Simulation summary

When W-site Ti in amorphous W$_{2}$C (averaged over the different sites) is calculated with r2SCAN (remark: a learned potential made the glass), the Bader charge on the Ti atom is 1.43 e, the volume enclosed by the zero-flux surfaces around Ti is 9.2 Å3, the magnetic moment of the titanium atom, m(Ti) is 0.0 μB and the nearest-neighbor distance of Ti is 2.17 Å.